BiCsN (C2/m, #12) | r²SCAN+rVV10 | calculated E_g (with SOC) 0.00 eV
Tm3CeS6 (P21/m, #11) | DFT-r2SCAN | average electron effective mass 0.75 mₑ